Computed values

Crystal & Symmetry & Theory & ΔE relative to the P63 configuration [meV per atom] \\
\hline
GeSiO4 & P312 & MACE-MPA-0 (machine-learned potential) & -2.337 \\